Calculated properties

Task: estimate the GGA-PBEsol result for the band of the Zn-O stretch of OH bonded to Zn (mixed with the Zn-O stretch of O bonded to Si and Zn; one mode per cell) at the reacting site before the step Zn-O-H* + HfCl4 → Zn-O-HfCl3* + HCl (earlier: ZnMe2 binds at O-H and loses Me as CH4, then H2O replaces the grafted group's Me with OH, releasing CH4) on hydroxylated (101) face of α-cristobalite SiO₂ with 4.9 OH nm⁻² present as single silanols (1.6 nm² cell) (remark: not checked against measurements; less sure, as it couples to atoms that were held; rough, from few k-points).
Answer: infrared intensity (per cell, summed over both in-plane directions) 2.4 km/mol